1. Hg$_{7}$Se$_{3}$Te$_{4}$ (Cm, monoclinic), neutral $\mathrm{v_{Hg}}$ (site 4 of 7), 42-atom host supercell: DFT-r2SCAN average outward movement of the atoms coordinating the defect site -0.308 Å, maximum atomic displacement in the host lattice 0.319 Å